Computed values

crystal, symmetry, system, method, remark, result
C14 HfAl2, P6_3/mmc, "hafnium-site zirconium, substitution level 1/12", DFT (r2SCAN), -, D(E) averaged from about 0.4 eV below to about 0.4 eV above E_F 0.320 states/eV per atom
Ta2VSi3C6, P3m1, "N substituting for C (next to 3 Si and 1 V), 4.17% N", r2SCAN+D3(BJ)-ATM, -, D(E) averaged from about 0.4 eV below to about 0.4 eV above E_F 0.328 states/eV per atom; DOS spin polarization near E_F 32.98 %; maximum local spin moment 1.090 μ_B
Ti2AlN, P63/mmc, "Sn substituting for Ti, 1 in 16", RPBE, -, D(E) averaged from about 0.4 eV below to about 0.4 eV above E_F 0.435 states/eV per atom
TiCoNiAl, P4mm, "titanium-site tungsten, with 25% tungsten", DFT (PBE), -, D(E) averaged from about 0.4 eV below to about 0.4 eV above E_F 0.813 states/eV per atom
ordered Sn0.5Ge0.5, P3m1, "neutral tin-on-germanium antisite defect (site 1 of 3), periodic cell with 24 atoms", DFT (PBEsol), -, D(E) averaged from about 0.4 eV below to about 0.4 eV above E_F 0.154 states/eV per atom
ordered IrIn1.25Ga0.75, P-43m, "neutral hydrogen at an interstitial site, periodic cell with 48 atoms", DFT (PBEsol), -, D(E) averaged from about 0.4 eV below to about 0.4 eV above E_F 0.462 states/eV per atom
RbCd4As3, R-3m, -, WC, -, D(E) averaged from about 0.4 eV below to about 0.4 eV above E_F 0.072 states/eV per atom
WTi3Si2Ge2, Pm, "As substituting for Si (next to 6 Si, 5 Ti and 1 W), 1 in 8", rev-vdW-DF2, -, D(E) averaged from about 0.4 eV below to about 0.4 eV above E_F 0.644 states/eV per atom
MoN, P6_3/mmc, "molybdenum-site titanium (site 1 of 2), substitution level 1/16", DFT (PBE), -, D(E) averaged from about 0.4 eV below to about 0.4 eV above E_F 0.383 states/eV per atom
Ba2LaCu3O6, P4/mmm, -, AM05, -, D(E) averaged from about 0.4 eV below to about 0.4 eV above E_F 0.250 states/eV per atom
AlPb, P4/mmm, -, DFT (PBEsol), doubtful, D(E) averaged from about 0.4 eV below to about 0.4 eV above E_F 0.532 states/eV per atom
PtPdSi, F-43m, "silicon-site germanium, substitution level 1/8", DFT (PBE), -, D(E) averaged from about 0.4 eV below to about 0.4 eV above E_F 0.423 states/eV per atom